Relaxed structures from a DFT study of As on Ga's site at the Ga core of the Lomer edge dislocation in GaAs (F-43m)

They can include metastable forms and reference structures, such as a clean host or a free molecule. Learned potentials proposed many of the starting structures, and made any amorphous part.

The defect in the dipole's cell (As281Ga279, charge -2), relaxed in r2SCAN:
560
Lattice="19.9079 -20.1493 -2.0116 19.9108 20.1493 1.9971 0 0 16.0337" pbc="T T T"
Ga 19.942 -18 -0.009
As 22.034 -16.563 -0.01
As 18.079 -16.492 -0.007
Ga 24.435 -12.291 -0.01
Ga 20.45 -12.243 -0.007
Ga 16.545 -12.144 -0.007
Ga 12.628 -11.983 -0.005
As 26.503 -10.884 -0.011
As 18.534 -10.756 -0.007
As 22.465 -10.813 -0.007
As 10.615 -10.672 -0.004
As 14.637 -10.681 -0.006
Ga 8.649 -6.658 -0.003
Ga 12.613 -6.667 -0.005
Ga 16.513 -6.572 -0.006
Ga 20.416 -6.512 -0.008
Ga 24.413 -6.474 -0.01
Ga 28.497 -6.393 -0.011
Ga 32.569 -6.393 -0.012
As 10.638 -5.345 -0.004
As 6.735 -5.219 -0.003
As 14.525 -5.217 -0.006
As 18.407 -5.089 -0.007
As 22.35 -5.043 -0.009
As 26.383 -4.981 -0.008
As 34.684 -4.976 -0.015
As 30.533 -4.876 -0.011
Ga 9.405 -1.225 -0.004
Ga 11.838 -1.098 -0.003
As 15.665 -1.059 -0.006
Ga 5.56 -0.81 -0.002
Ga 19.704 -0.805 -0.009
Ga 1.539 -0.736 0
Ga 23.733 -0.705 -0.007
Ga 37.315 -0.694 -0.016
Ga 27.791 -0.629 -0.011
Ga 33.252 -0.625 -0.012
As 19.552 -19.401 1.995
Ga 18.301 -15.084 1.998
Ga 22.254 -15.142 1.995
As 20.334 -13.661 1.998
As 24.339 -13.739 1.996
As 16.473 -13.519 1.997
Ga 18.54 -9.365 1.998
Ga 22.48 -9.375 1.999
Ga 26.509 -9.4 1.995
Ga 10.62 -9.327 1.999
Ga 14.63 -9.336 1.999
As 8.614 -8.007 1.998
As 12.632 -8.012 1.998
As 16.585 -7.939 1.999
As 20.493 -7.92 2.003
As 24.48 -7.93 1.997
As 28.511 -7.888 1.994
Ga 10.672 -3.99 1.986
Ga 6.862 -3.856 2.001
Ga 14.418 -3.843 1.991
Ga 18.295 -3.727 2.03
Ga 22.182 -3.613 1.997
Ga 26.254 -3.52 1.996
Ga 34.819 -3.515 1.989
Ga 30.532 -3.372 1.993
As 8.814 -2.51 1.997
As 12.491 -2.449 1.966
As 5.134 -2.209 2.001
As 20.105 -2.17 2.009
As 24.088 -2.121 1.999
As 36.99 -2.116 1.988
As 28.232 -2.01 1.993
As 32.83 -2.012 1.992
Ga 8.157 1.928 2.007
Ga 12.874 2.022 1.996
Ga 4.044 2.104 2.003
Ga 17.08 2.067 1.994
Ga 21.167 2.138 1.992
Ga 25.091 2.215 1.994
Ga 35.938 2.215 1.991
Ga 28.78 2.67 1.996
Ga 32.253 2.672 1.989
As 10.519 3.189 2.037
As 6.22 3.477 2.004
As 14.926 3.477 2.01
As 19.039 3.535 1.973
As 23.032 3.652 1.992
As 26.755 3.928 1.995
As 34.277 3.929 1.99
As 30.516 4.27 1.993
Ga 8.59 7.734 2.003
Ga 12.622 7.72 2.001
Ga 16.701 7.862 1.998
Ga 20.682 7.905 1.994
Ga 24.592 8.01 1.995
Ga 28.509 8.17 1.993
As 10.612 9.244 2.001
As 14.627 9.256 2
As 18.675 9.345 1.996
As 22.601 9.394 1.995
As 26.503 9.474 1.994
Ga 24.648 13.591 1.995
Ga 16.753 13.687 1.998
Ga 20.772 13.681 1.997
As 18.821 15.127 1.998
As 22.791 15.117 1.995
As 16.277 -2.321 2.065
Ga 19.947 -18.001 3.999
As 22.043 -16.566 3.998
As 18.084 -16.493 4.001
Ga 24.436 -12.29 4.002
Ga 20.45 -12.243 4.003
Ga 16.544 -12.144 4.002
Ga 12.628 -11.982 4.003
As 26.502 -10.882 4.003
As 18.533 -10.757 4.002
As 22.464 -10.813 4.005
As 10.615 -10.671 4.003
As 14.636 -10.68 4.003
Ga 8.649 -6.656 3.998
Ga 12.608 -6.665 3.999
Ga 16.505 -6.57 4.002
Ga 20.413 -6.512 4.019
Ga 24.406 -6.468 4.001
Ga 28.494 -6.391 3.998
Ga 32.568 -6.392 3.996
As 10.635 -5.338 3.99
As 6.732 -5.22 4.005
As 14.517 -5.213 3.997
As 18.401 -5.092 4.04
As 22.342 -5.037 4.005
As 26.379 -4.979 4.001
As 34.684 -4.976 3.993
As 30.531 -4.875 3.997
Ga 9.411 -1.232 4.001
Ga 11.848 -1.227 3.997
Ga 5.558 -0.817 4.006
Ga 15.672 -0.794 3.996
Ga 1.54 -0.736 4.008
Ga 19.702 -0.748 4.001
Ga 23.739 -0.698 4.002
Ga 37.316 -0.694 3.992
Ga 27.792 -0.628 3.997
Ga 33.253 -0.625 3.997
As 7.754 0.531 4.006
As 13.459 0.57 3.96
As 3.679 0.698 4.008
As 17.554 0.701 4.003
As 21.587 0.747 4
As 25.607 0.842 3.998
As 35.439 0.839 3.996
As 29.275 1.334 4
As 31.765 1.334 3.994
Ga 10.569 4.684 4.031
Ga 6.395 4.916 4.011
Ga 14.817 4.924 4.003
Ga 18.856 4.981 3.985
Ga 22.824 5.065 3.996
Ga 26.671 5.301 3.999
Ga 34.368 5.3 3.995
Ga 30.52 5.569 3.997
As 8.554 6.247 4.019
As 12.634 6.223 4.01
As 16.788 6.411 4.004
As 20.78 6.471 3.989
As 24.655 6.63 3.998
As 28.511 6.835 3.997
As 32.53 6.833 3.996
Ga 10.619 10.748 4.006
Ga 14.638 10.746 4.004
Ga 18.677 10.792 4
Ga 22.607 10.791 3.999
Ga 26.52 10.823 3.997
As 16.67 12.224 4.002
As 24.564 12.218 3.998
As 12.638 12.26 4.005
As 20.668 12.254 4
Ga 22.989 16.532 4
Ga 19.01 16.56 4.002
As 21.098 18.006 4.001
As 19.553 -19.401 6.003
Ga 18.303 -15.085 6.006
Ga 22.259 -15.144 6.002
As 20.337 -13.664 6.005
As 24.348 -13.746 6.001
As 16.474 -13.521 6.005
Ga 18.535 -9.363 6.006
Ga 22.477 -9.374 6.012
Ga 26.503 -9.392 6.002
Ga 30.527 -9.398 6.001
Ga 10.617 -9.326 6.006
Ga 14.625 -9.335 6.008
As 8.613 -8.004 6.003
As 12.628 -8.01 6.005
As 16.579 -7.937 6.008
As 20.489 -7.921 6.02
As 24.474 -7.925 6.006
As 28.509 -7.885 6.002
Ga 10.624 -4.02 6.006
Ga 6.848 -3.857 6.009
Ga 14.388 -3.86 6.008
Ga 18.171 -3.625 6.005
Ga 22.145 -3.596 6.003
Ga 26.24 -3.517 6.005
Ga 34.816 -3.515 5.998
Ga 30.528 -3.372 6.001
As 8.797 -2.506 6.006
As 12.448 -2.502 6.006
As 5.122 -2.21 6.01
As 16.112 -2.214 5.993
As 20.055 -2.147 6.007
As 24.067 -2.118 6.007
As 36.987 -2.116 5.996
As 28.223 -2.011 6.002
As 32.828 -2.011 6.001
Ga 8.189 1.915 6.009
Ga 13.053 1.91 5.996
Ga 4.056 2.101 6.011
Ga 17.165 2.107 6.01
Ga 21.189 2.148 6.006
Ga 25.101 2.217 6.003
Ga 35.942 2.214 5.999
Ga 28.785 2.671 6.005
Ga 32.256 2.671 5.998
As 10.609 3.118 6.006
As 6.242 3.467 6.01
As 14.985 3.477 6.006
As 19.091 3.581 6.006
As 23.049 3.659 6.003
As 26.763 3.931 6.004
As 34.28 3.928 5.999
As 30.521 4.27 6.001
Ga 8.589 7.737 6.02
Ga 12.628 7.724 6.01
Ga 16.707 7.864 6.008
Ga 20.681 7.9 5.996
Ga 24.592 8.009 6.002
Ga 28.509 8.17 6.001
As 10.614 9.245 6.012
As 14.631 9.258 6.01
As 18.679 9.346 6.004
As 22.6 9.391 6
As 26.503 9.475 6.001
Ga 24.646 13.588 6.003
Ga 16.753 13.687 6.007
Ga 20.771 13.679 6.004
As 18.82 15.126 6.006
As 22.789 15.116 6.003
Ga 19.947 -18.001 8.007
As 22.043 -16.566 8.006
As 18.083 -16.494 8.01
Ga 24.439 -12.296 8.004
Ga 20.448 -12.245 8.009
Ga 16.543 -12.145 8.009
Ga 12.625 -11.982 8.012
As 26.503 -10.883 7.999
As 18.531 -10.758 8.009
As 22.468 -10.822 8.008
As 10.614 -10.668 8.013
As 14.634 -10.681 8.011
Ga 8.637 -6.667 8.013
Ga 12.599 -6.671 8.012
Ga 16.502 -6.565 8.011
Ga 20.381 -6.476 8.009
Ga 24.396 -6.464 8.008
Ga 28.49 -6.39 8.006
Ga 32.566 -6.392 8.005
As 10.62 -5.353 8.012
As 6.728 -5.22 8.013
As 14.508 -5.223 8.011
As 18.36 -5.039 8.01
As 22.328 -5.027 8.008
As 26.372 -4.977 8.009
As 34.682 -4.976 8.002
As 30.528 -4.875 8.005
Ga 9.401 -1.234 8.013
Ga 11.836 -1.23 8.013
Ga 5.556 -0.818 8.014
Ga 15.674 -0.82 8.011
Ga 1.54 -0.737 8.016
Ga 19.691 -0.736 8.009
Ga 23.736 -0.696 8.011
Ga 37.316 -0.694 8
Ga 27.791 -0.627 8.006
Ga 33.253 -0.626 8.005
As 7.753 0.534 8.014
As 13.481 0.538 8.012
As 3.679 0.698 8.016
As 17.549 0.697 8.009
As 21.587 0.747 8.011
As 25.607 0.842 8.007
As 35.44 0.839 8.004
As 29.276 1.334 8.008
As 31.766 1.334 8.002
Ga 10.613 4.636 8.013
Ga 6.408 4.91 8.014
Ga 14.824 4.917 8.011
Ga 18.878 5.008 8.012
Ga 22.832 5.069 8.008
Ga 26.675 5.304 8.008
Ga 34.369 5.3 8.003
Ga 30.522 5.569 8.006
As 8.58 6.218 8.013
As 12.646 6.216 8.012
As 16.793 6.411 8.012
As 20.797 6.489 8.008
As 24.661 6.635 8.009
As 28.514 6.837 8.007
As 32.531 6.834 8.005
Ga 14.639 10.748 8.013
Ga 18.679 10.791 8.009
Ga 22.603 10.785 8.009
Ga 26.519 10.824 8.004
As 16.671 12.225 8.011
As 24.56 12.215 8.007
As 12.639 12.262 8.013
As 20.669 12.253 8.009
Ga 22.981 16.53 8.008
Ga 19.007 16.559 8.01
As 21.093 18.007 8.009
As 19.552 -19.402 10.011
Ga 18.3 -15.085 10.014
Ga 22.254 -15.143 10.01
As 20.334 -13.663 10.013
As 24.34 -13.742 10.009
As 16.472 -13.52 10.014
Ga 18.535 -9.364 10.012
Ga 22.478 -9.375 10.005
Ga 26.508 -9.4 10.006
Ga 10.617 -9.326 10.019
Ga 14.626 -9.335 10.014
As 8.613 -8.003 10.024
As 12.628 -8.01 10.019
As 16.579 -7.937 10.013
As 20.49 -7.922 9.997
As 24.477 -7.929 10.008
As 28.509 -7.888 10.008
Ga 10.624 -4.02 10.02
Ga 6.849 -3.857 10.018
Ga 14.389 -3.861 10.015
Ga 18.172 -3.625 10.015
Ga 22.145 -3.596 10.012
Ga 26.24 -3.517 10.013
Ga 34.816 -3.515 10.006
Ga 30.528 -3.372 10.01
As 8.797 -2.506 10.021
As 12.448 -2.502 10.018
As 5.123 -2.21 10.019
As 16.112 -2.214 10.029
As 20.055 -2.147 10.01
As 24.067 -2.118 10.015
As 36.987 -2.116 10.004
As 28.224 -2.011 10.01
As 32.828 -2.011 10.009
Ga 8.189 1.915 10.018
Ga 13.053 1.91 10.028
Ga 4.056 2.101 10.02
Ga 17.165 2.107 10.009
Ga 21.189 2.148 10.016
Ga 25.101 2.217 10.012
Ga 35.942 2.214 10.008
Ga 28.786 2.671 10.012
Ga 32.256 2.671 10.006
As 10.61 3.118 10.019
As 6.242 3.467 10.018
As 14.985 3.477 10.016
As 19.091 3.581 10.018
As 23.049 3.659 10.013
As 26.763 3.931 10.012
As 34.28 3.928 10.007
As 30.521 4.271 10.01
Ga 8.59 7.736 10.006
Ga 12.628 7.724 10.015
Ga 16.708 7.864 10.017
Ga 20.681 7.9 10.02
Ga 24.594 8.012 10.015
Ga 28.509 8.172 10.011
As 10.614 9.245 10.014
As 14.632 9.258 10.017
As 18.679 9.346 10.014
As 22.6 9.391 10.017
As 26.505 9.479 10.012
Ga 24.643 13.588 10.011
Ga 16.751 13.687 10.015
Ga 20.768 13.678 10.014
As 18.818 15.126 10.015
As 22.785 15.115 10.012
Ga 19.942 -18.001 12.016
As 22.034 -16.564 12.014
As 18.079 -16.493 12.018
Ga 24.434 -12.291 12.012
Ga 20.449 -12.243 12.016
Ga 16.544 -12.144 12.017
Ga 12.627 -11.982 12.02
As 26.502 -10.885 12.011
As 18.533 -10.757 12.016
As 22.464 -10.813 12.013
As 10.614 -10.671 12.022
As 14.636 -10.68 12.019
Ga 8.65 -6.655 12.03
Ga 12.608 -6.665 12.024
Ga 16.505 -6.57 12.019
Ga 20.414 -6.512 11.999
Ga 24.408 -6.471 12.012
Ga 28.494 -6.393 12.013
Ga 32.568 -6.393 12.013
As 10.635 -5.337 12.035
As 6.733 -5.219 12.024
As 14.518 -5.214 12.025
As 18.401 -5.093 11.98
As 22.343 -5.039 12.009
As 26.379 -4.98 12.016
As 34.683 -4.976 12.01
As 30.531 -4.876 12.013
Ga 9.411 -1.232 12.027
Ga 11.848 -1.228 12.026
Ga 5.558 -0.817 12.022
Ga 15.672 -0.794 12.027
Ga 1.54 -0.737 12.024
Ga 19.702 -0.748 12.016
Ga 23.739 -0.699 12.019
Ga 37.315 -0.694 12.009
Ga 27.792 -0.628 12.015
Ga 33.253 -0.625 12.013
As 7.754 0.531 12.022
As 3.679 0.697 12.024
As 17.554 0.701 12.014
As 21.587 0.747 12.022
As 25.607 0.842 12.016
As 35.439 0.839 12.012
As 29.275 1.334 12.017
As 31.765 1.334 12.011
Ga 10.569 4.683 11.995
Ga 6.396 4.914 12.019
Ga 14.817 4.923 12.019
Ga 18.856 4.981 12.039
Ga 22.824 5.066 12.02
Ga 26.671 5.302 12.017
Ga 34.367 5.3 12.012
Ga 30.519 5.569 12.014
As 8.554 6.246 12.007
As 12.634 6.223 12.015
As 16.788 6.411 12.021
As 20.78 6.471 12.028
As 24.655 6.632 12.019
As 28.511 6.836 12.015
As 32.529 6.833 12.013
Ga 10.618 10.748 12.019
Ga 14.637 10.746 12.022
Ga 18.676 10.791 12.019
Ga 22.607 10.791 12.019
Ga 26.52 10.825 12.019
As 16.669 12.224 12.019
As 24.563 12.219 12.017
As 12.637 12.26 12.021
As 20.668 12.253 12.019
Ga 22.981 16.53 12.017
Ga 19.007 16.559 12.019
As 21.093 18.007 12.018
As 13.46 0.57 12.063
As 19.55 -19.402 14.02
Ga 18.3 -15.084 14.022
Ga 22.252 -15.142 14.019
As 20.333 -13.661 14.022
As 24.337 -13.738 14.018
As 16.472 -13.519 14.022
Ga 18.54 -9.365 14.021
Ga 22.479 -9.375 14.019
Ga 26.509 -9.4 14.016
Ga 10.62 -9.327 14.026
Ga 14.63 -9.336 14.023
As 8.614 -8.006 14.029
As 12.632 -8.012 14.026
As 16.585 -7.939 14.022
As 20.493 -7.92 14.015
As 24.48 -7.93 14.018
As 28.51 -7.888 14.018
Ga 10.672 -3.989 14.04
Ga 6.862 -3.856 14.027
Ga 14.418 -3.842 14.031
Ga 18.296 -3.727 13.989
Ga 22.183 -3.614 14.017
Ga 26.254 -3.52 14.021
Ga 34.818 -3.515 14.015
Ga 30.532 -3.372 14.018
As 8.814 -2.51 14.03
As 16.278 -2.322 13.957
As 5.134 -2.208 14.029
As 20.106 -2.171 14.008
As 24.088 -2.122 14.022
As 36.989 -2.116 14.013
As 28.232 -2.01 14.018
As 32.83 -2.012 14.017
Ga 8.157 1.926 14.021
Ga 12.874 2.021 14.029
Ga 4.045 2.103 14.028
Ga 17.08 2.066 14.024
Ga 21.168 2.139 14.029
Ga 25.091 2.216 14.021
Ga 35.938 2.214 14.016
Ga 28.78 2.67 14.021
Ga 32.252 2.671 14.015
As 10.52 3.188 13.989
As 6.221 3.475 14.025
As 14.926 3.477 14.012
As 23.032 3.652 14.024
As 26.755 3.929 14.021
As 34.277 3.928 14.016
As 30.516 4.27 14.018
Ga 8.59 7.734 14.022
Ga 12.622 7.72 14.024
Ga 16.701 7.862 14.027
Ga 20.682 7.905 14.023
Ga 24.592 8.01 14.022
Ga 28.509 8.17 14.019
As 10.612 9.244 14.024
As 14.627 9.256 14.026
As 18.675 9.345 14.023
As 22.601 9.394 14.022
As 26.502 9.475 14.021
Ga 24.647 13.59 14.021
Ga 16.752 13.687 14.024
Ga 20.77 13.68 14.023
As 18.819 15.126 14.023
As 22.789 15.117 14.022
As 12.491 -2.447 14.059
As 19.039 3.534 14.051
As 7.75 0.541 16.031
As 17.494 0.58 16.025
As 3.676 0.698 16.033
As 21.563 0.729 16.027
As 13.321 0.79 16.03
As 25.6 0.84 16.024
As 35.438 0.838 16.021
As 29.273 1.334 16.025
As 31.763 1.333 16.019
Ga 10.572 4.667 16.029
Ga 6.391 4.916 16.031
Ga 14.809 4.909 16.028
Ga 18.859 4.998 16.028
Ga 22.823 5.067 16.025
Ga 26.67 5.301 16.025
Ga 34.368 5.3 16.02
Ga 30.519 5.569 16.023
As 8.556 6.238 16.03
As 12.631 6.216 16.029
As 16.779 6.406 16.029
As 20.784 6.479 16.025
As 24.654 6.631 16.025
As 28.51 6.835 16.023
As 32.529 6.833 16.021
Ga 10.618 10.748 16.029
Ga 14.637 10.746 16.03
Ga 18.676 10.792 16.026
Ga 22.607 10.791 16.026
Ga 26.52 10.824 16.025
As 16.669 12.224 16.028
As 24.563 12.219 16.025
As 12.637 12.26 16.029
As 20.668 12.254 16.026
Ga 22.989 16.533 16.025
Ga 19.01 16.56 16.027
As 21.098 18.007 16.026
